First-principles data

Task: estimate the DFT (PBEsol) result for Ti2Cu3 [P4/nmm] (remark: doubtful).
Answer: 589 nm reflectivity 56.64 %, n(589 nm) 3.464 and extinction coefficient at 589 nm 3.469

Task: estimate the r2SCAN+rVV10 result for PdTeO₃ [P2₁/m] (ε_biax = -1% in the (001) plane).
Answer: longest Te bond length in the first coordination shell 1.962 Å and perpendicular strain ε⊥ along the (001) normal 0.823 %

Q: What does DFT (PBEsol) give for Ge₁₀SiC [Cm]?
A: The density of states within about 0.4 eV of the Fermi energy is 0.117 states/eV per atom.

Task: estimate the hybrid DFT (HSE06) result for BaSb3 [P21/c].
Answer: calculated lowest direct bandgap 1.128 eV

Task: estimate the r2SCAN+SOC result for calcium magnesium platinum germanide (Ca₂MgPt₄Ge₃) [P-4m2] (ε_biax = -2% in the (110) plane).
Answer: density of states within about 0.2 eV of the Fermi energy 0.461 states/eV per atom

Q: What does DFT (PBEsol) give for intermetallic NiCuAl₂ [P4/mmm] (ε_biax = +2% in the (001) plane)?
A: The average volume per atom is 12.4 Å³ per atom.

Q: What does DFT (r2SCAN) give for β-Zr?
A: The density of states within about 0.2 eV of the Fermi energy is 1.774 states/eV per atom and the average band velocity magnitude at EF is 4.105 10⁵ m/s.

Task: estimate the SevenNet-l3i5 (machine-learned potential) result for intermetallic Mg₃GaSn₄ [Pmmm] (ε_biax = +0.5% in the (001) plane).
Answer: average volume per atom 24.3 Å³ per atom